Computed values

Ag5PS4I2 (space group Amm2) by revPBE+D3(BJ) -> lowest optical phonon at the zone centre (negative if imaginary) -28.39 cm⁻¹
Zr3Sn (space group Fm-3m) by PBE -> lowest optical phonon at the zone centre (negative if imaginary) 123.5 cm⁻¹